Relaxed structures from a DFT study of Ru(EtCp)2 adsorbed on 4H-SiC(0001), with one OH on each top Si atom

They can include metastable forms and reference structures, such as a clean host or a free molecule. Learned potentials proposed many of the starting structures, and made any amorphous part.

A slab (C62H42O12RuSi48), relaxed in r2SCAN+rVV10 with the first 36 atoms held:
165
Lattice="10.6518 0 0 -5.3259 9.2248 0 0 0 35" pbc="T T F"
H 0 0 5
H 5.326 0 5
H 2.663 1.538 5
H 7.989 1.538 5
H 0 3.075 5
H 5.326 3.075 5
H -2.663 4.613 5
H 2.663 4.613 5
H 0 6.15 5
H 5.326 6.15 5
H -2.663 7.688 5
H 2.663 7.688 5
C 0 0 6.098
C 5.326 0 6.098
C 2.663 1.537 6.098
C 7.989 1.537 6.098
C 0 3.075 6.098
C 5.326 3.075 6.098
C -2.663 4.612 6.098
C 2.663 4.612 6.098
C 0 6.15 6.098
C 5.326 6.15 6.098
C -2.663 7.687 6.098
C 2.663 7.687 6.098
Si 3.551 0 6.729
Si 8.877 0 6.729
Si 0.888 1.537 6.729
Si 6.213 1.537 6.729
Si -1.775 3.075 6.729
Si 3.551 3.075 6.729
Si 0.888 4.612 6.729
Si 6.213 4.612 6.729
Si -1.775 6.15 6.729
Si 3.551 6.15 6.729
Si -4.438 7.687 6.729
Si 0.888 7.687 6.729
C 3.551 0.001 8.617
C 8.877 0.001 8.617
C 0.888 1.536 8.617
C 6.215 1.536 8.617
C -1.774 3.076 8.617
C 3.551 3.076 8.617
C 0.888 4.611 8.617
C 6.214 4.611 8.617
C -1.775 6.151 8.617
C 3.551 6.151 8.617
C -4.438 7.686 8.617
C 0.888 7.686 8.617
Si 2.664 1.539 9.246
Si 7.99 1.539 9.246
Si 0 3.073 9.247
Si 5.327 3.073 9.246
Si -2.662 4.614 9.246
Si 2.663 4.614 9.246
Si 0.001 6.148 9.246
Si 5.327 6.148 9.246
Si -2.662 7.689 9.246
Si 2.664 7.689 9.246
Si -5.325 9.223 9.247
Si 0 9.223 9.245
C 2.664 1.542 11.129
C 7.991 1.543 11.13
C 0.001 3.07 11.132
C 5.327 3.07 11.128
C -2.661 4.618 11.129
C 2.664 4.616 11.129
C 0.001 6.145 11.13
C 5.328 6.145 11.129
C -2.662 7.692 11.129
C 2.665 7.692 11.129
C 0.001 9.22 11.128
C 5.327 9.22 11.131
Si 1.777 0.007 11.765
Si 7.101 0.007 11.761
Si 4.439 1.531 11.763
Si 9.766 1.53 11.769
Si 1.776 3.081 11.765
Si 7.102 3.083 11.763
Si -0.886 4.606 11.766
Si 4.439 4.606 11.763
Si -3.549 6.157 11.764
Si 1.777 6.156 11.763
Si -0.886 7.681 11.764
Si 4.441 7.68 11.764
C 1.783 0.017 13.656
C 7.106 0.019 13.65
C 4.444 1.52 13.655
C 9.771 1.518 13.667
C 1.781 3.091 13.657
C 7.107 3.095 13.653
C -0.881 4.596 13.658
C 4.444 4.595 13.653
C -3.543 6.168 13.656
C 1.782 6.167 13.654
C -0.88 7.671 13.656
C 4.446 7.667 13.655
Si 2.676 1.557 14.267
Si 7.998 1.559 14.262
Si 0.014 3.057 14.27
Si 5.338 3.055 14.261
Si -2.649 4.633 14.265
Si 2.676 4.632 14.263
Si 0.015 6.132 14.265
Si 5.34 6.126 14.265
Si -2.648 7.708 14.267
Si 2.675 7.711 14.256
Si -5.311 9.198 14.271
Si 0.013 9.206 14.265
O 2.782 1.632 15.916
O 8.074 1.645 15.909
O 0.138 2.996 15.918
O 5.438 2.985 15.911
O -2.542 4.707 15.915
O 2.789 4.703 15.911
O 5.446 6.036 15.915
O 0.128 6.065 15.912
O -2.542 7.783 15.916
O 2.782 7.805 15.9
O -5.184 9.097 15.916
O 0.116 9.138 15.915
H 1.989 2.005 16.333
H 7.277 2.03 16.308
H 4.644 2.608 16.323
H 1.99 5.049 16.338
H 7.311 5.072 16.328
H 4.69 5.582 16.32
H -0.663 5.707 16.343
H -3.34 8.156 16.325
H 2.013 8.218 16.323
H 4.718 8.657 16.349
H -0.68 8.766 16.327
H -0.669 2.704 16.368
H 9.422 0.948 17.712
H 3.412 6.59 17.707
H 0.893 7.471 18.238
H 7.589 3.364 18.279
H 6.728 0.988 18.369
H 0.648 4.967 18.456
C 9.493 0.911 18.787
H 5.885 3.315 18.751
H -0.867 5.807 18.819
C 3.457 6.566 18.784
C 6.895 3.034 19.056
H 1.004 0.464 19.165
C 0.164 5.658 19.151
H 5.608 6.117 19.221
C 0.919 6.989 19.22
C 7.011 1.523 19.282
C 0.017 0.66 19.558
C 4.614 6.33 19.587
C 2.339 6.807 19.648
C 8.396 1.127 19.681
H 0.411 7.664 19.915
H 7.141 3.58 19.97
Ru 3.864 8.338 19.985
H 6.305 1.209 20.056
H 0.136 5.172 20.128
C -0.345 0.722 20.938
C 8.909 1.011 21.013
C 4.22 6.42 20.957
C 2.822 6.714 20.994
H 0.317 0.577 21.777
H 4.863 6.29 21.814
H 8.331 1.126 21.918
H 2.223 6.84 21.884

A slab (C62H42O12RuSi48), relaxed in r2SCAN+rVV10 with the first 36 atoms held:
165
Lattice="10.6518 0 0 -5.3259 9.2248 0 0 0 35" pbc="T T F"
H 0 0 5
H 5.326 0 5
H 2.663 1.538 5
H 7.989 1.538 5
H 0 3.075 5
H 5.326 3.075 5
H -2.663 4.613 5
H 2.663 4.613 5
H 0 6.15 5
H 5.326 6.15 5
H -2.663 7.688 5
H 2.663 7.688 5
C 0 0 6.098
C 5.326 0 6.098
C 2.663 1.537 6.098
C 7.989 1.537 6.098
C 0 3.075 6.098
C 5.326 3.075 6.098
C -2.663 4.612 6.098
C 2.663 4.612 6.098
C 0 6.15 6.098
C 5.326 6.15 6.098
C -2.663 7.687 6.098
C 2.663 7.687 6.098
Si 3.551 0 6.729
Si 8.877 0 6.729
Si 0.888 1.537 6.729
Si 6.213 1.537 6.729
Si -1.775 3.075 6.729
Si 3.551 3.075 6.729
Si 0.888 4.612 6.729
Si 6.213 4.612 6.729
Si -1.775 6.15 6.729
Si 3.551 6.15 6.729
Si -4.438 7.687 6.729
Si 0.888 7.687 6.729
C 3.551 0.001 8.617
C 8.877 0.001 8.617
C 0.888 1.536 8.617
C 6.213 1.536 8.617
C -1.775 3.076 8.617
C 3.551 3.076 8.617
C 0.888 4.611 8.616
C 6.214 4.611 8.617
C -1.775 6.151 8.617
C 3.551 6.151 8.617
C -4.438 7.686 8.617
C 0.888 7.686 8.616
Si 2.663 1.539 9.246
Si 7.989 1.539 9.246
Si 0 3.073 9.245
Si 5.326 3.073 9.246
Si -2.663 4.614 9.247
Si 2.663 4.614 9.245
Si 0 6.148 9.245
Si 5.327 6.148 9.247
Si -2.663 7.688 9.247
Si 2.663 7.689 9.245
Si -5.326 9.223 9.246
Si 0 9.223 9.246
C 2.663 1.542 11.129
C 7.989 1.542 11.129
C 0 3.07 11.128
C 5.326 3.07 11.129
C -2.663 4.617 11.131
C 2.663 4.616 11.128
C 0.001 6.145 11.127
C 5.327 6.145 11.131
C -2.663 7.691 11.132
C 2.663 7.691 11.128
C 0 9.22 11.129
C 5.326 9.22 11.129
Si 1.776 0.007 11.764
Si 7.101 0.006 11.763
Si 4.439 1.53 11.764
Si 9.764 1.531 11.763
Si 1.776 3.081 11.763
Si 7.101 3.081 11.763
Si -0.887 4.606 11.762
Si 4.438 4.605 11.763
Si -3.55 6.156 11.77
Si 1.776 6.156 11.763
Si -0.886 7.68 11.764
Si 4.438 7.681 11.762
C 1.78 0.019 13.655
C 7.106 0.016 13.655
C 4.444 1.52 13.657
C 9.769 1.521 13.655
C 1.781 3.092 13.655
C 7.106 3.091 13.655
C -0.881 4.595 13.652
C 4.443 4.594 13.653
C -3.545 6.167 13.669
C 1.781 6.166 13.654
C -0.88 7.67 13.654
C 4.442 7.67 13.65
Si 2.675 1.559 14.266
Si 8 1.555 14.264
Si 0.012 3.055 14.263
Si 5.338 3.055 14.263
Si -2.647 4.627 14.264
Si 2.674 4.631 14.263
Si 0.012 6.129 14.265
Si 5.333 6.13 14.266
Si -2.648 7.713 14.268
Si 2.674 7.706 14.262
Si 0.013 9.204 14.267
Si 5.336 9.203 14.259
O 2.779 1.643 15.915
O 8.098 1.623 15.913
O 0.128 2.982 15.912
O 5.446 2.984 15.914
O -2.495 4.665 15.908
O 2.78 4.704 15.913
O 0.113 6.043 15.914
O 5.397 6.052 15.914
O -2.505 7.809 15.909
O 2.778 7.775 15.91
O -5.218 9.121 15.904
O 0.115 9.131 15.916
H 7.29 1.966 16.326
H 2.001 2.053 16.326
H 4.642 2.631 16.327
H -0.681 2.664 16.339
H 1.98 5.066 16.328
H -0.67 5.635 16.318
H 4.589 5.679 16.303
H 1.991 8.156 16.329
H 4.646 8.736 16.32
H -0.69 8.771 16.323
H 7.362 4.916 16.398
H -3.258 8.201 16.379
H 6.848 6.435 17.626
H 0.87 0.747 17.913
H -1.192 6.97 18.137
H 9.095 0.622 18.154
H 4.246 8.164 18.414
H 3.419 1.261 18.618
H 5.437 3.997 18.565
C -3.32 6.422 18.59
C 1.264 0.733 18.919
C -1.946 6.712 18.864
C 3.731 9.016 18.863
H 2.681 8.745 18.992
C 2.617 1.002 19.293
H 4.607 6.238 19.308
C 5.126 4.169 19.599
H 4.095 3.829 19.704
C 6.668 6.134 19.825
Ru -3.21 8.182 19.858
C 5.26 5.651 19.96
C 0.515 0.43 20.102
C 9.696 0.164 20.194
H 5.758 3.552 20.242
C -1.755 6.611 20.276
H 9.201 1.058 20.593
C 2.715 0.87 20.712
H -0.828 6.773 20.803
C -3.008 6.256 20.865
H 4.199 8.595 20.927
H 4.911 5.821 20.983
C 1.423 0.514 21.207
H 3.606 1.013 21.303
H -3.193 6.099 21.918
H 1.165 0.345 22.243
